Calculated properties

harmonic transition-state theory on rev-vdW-DF2 run on the reaction HCl* → Cl* + H* on Si-terminated PtSi(011) (axes b < a < c) precovered with 6.3 Cl per nm², 1.58 nm² cell (remark: this method missed its lab check on clean surfaces' barriers; the surface itself rearranges) finished: base-10 logarithm of the forward reaction rate constant in s⁻¹ at 200 °C = 4.5, base-10 logarithm of the forward reaction rate constant in s⁻¹ at 300 °C = 5.7, base-10 logarithm of the forward reaction rate constant in s⁻¹ at 400 °C = 6.4, decadic logarithm of the reactive sticking coefficient at 300 °C in the absence of blocking by the layer = -7.0
r2SCAN+rVV10 with HSE06 band edges run on orthorhombic GeSe, iodine atom occupying a selenium lattice site, dopant-favourable growth limit, (Δμ_I, Δμ_Se) = (-1.06, -0.45) eV with respect to the elements (remark: not checked against measurements) finished: E_form at the VBM (q = +1) = 0.86 eV, formation energy for EF in the middle of the band gap = 1.53 eV
r2SCAN+rVV10 run on fluorinated anatase TiO2(101) surface bearing 10.3 F per nm², top Ti atom (originally bonded to 4 O and 2 F) carrying 3 H (the surface has 3 F fewer), lateral cell area of 1.16 nm² (remark: a state may be metastable) finished: Bader charge on Ti = 2.14 e, overall QTAIM (Bader) charge of the ligands = -1.26 e, Ti atom outward displacement = -0.24 angstrom, shortest Ti-surface bond distance, d_min = 1.82 angstrom, number of remaining Ti–surface bonds = 4
r2SCAN+rVV10 run on OH-covered a-InGaZnO4 with 6.9 OH sites per nm², reaction OH* + EtOH → OEt* + H2O (surface group's replacement), periodic cell with a 1.16 nm² cross section (remark: not checked against measurements; one patch of a glass that a learned potential made; the barrier may be largely the molecule's release from another site) finished: activation energy Ea measured from the adsorbed state = 0.70 eV, energy of the transition state with respect to the infinitely separated reactants = -0.48 eV, backward activation energy from the adsorbed product complex = 0.37 eV, overall energy barrier including desorption (largest rise from any state to a subsequent one) = 1.19 eV
DD-r2SCAN run on CuAu-type As2GaIn, palladium atom occupying a gallium lattice site, ordered phase of the alloy, minimum-energy defect configuration at each q (remark: the spin is unsure; not checked against measurements) finished: lowest eigenvalue of the elastic dipole tensor in charge state 0 (positive for lattice expansion) = -5.9 eV, median of the three elastic dipole tensor eigenvalues for the defect with charge 0 (positive when the crystal tends to expand) = -2.2 eV, largest eigenvalue of the defect force-dipole tensor at charge 0 (positive when the defect expands the lattice) = 4.8 eV
rev-vdW-DF2//r2SCAN+rVV10 run on amorphous Al2O3 with 7.2 F per nm², etch step *AlF2 + *O + HF(g) + HF(g) → *AlF2-F + *O-H + HF(g) (HF splitting its H-F bond over AlF2 and O, with a second HF as the proton's relay), at a site with one Al that starts bonded to F at 1.65, F at 1.72, O at 1.79 and O at 1.82 Å, 1.11 nm² cell (remark: not checked against measurements; a better way to the gas may need less; one patch of a glass that a learned potential made; one site of one small amorphous model; the surface is metastable, as it has a lower form) finished: E_des of the gaseous product = 0.72 eV
rev-vdW-DF2 run on Si(100)-p(2×2) (clean, buckled dimers), band of the rock of CH3 bonded to N (the highest in wavenumber of 3 such; 3 modes per cell) at the reacting site after the step HfCp(NMe2)3 → Hf(C5H5)(NMe2)2* + NMe2*, lateral cell size 1.2 nm² (remark: not checked against measurements; the product may have lower forms) finished: infrared intensity per cell for polarization perpendicular to the surface = 8.2 km/mol
B2GP-PLYP-D3(BJ)//ωB97X-D3(BJ) run on the gas-phase dissociative electron attachment e⁻ + CoCp(C4H6) → CoCp⁻ + 1,3-C4H6, ligand: butadiene (remark: not checked against measurements; a structure keeps a stray imaginary mode) finished: thermodynamic threshold energy at 0 K = 2.57 eV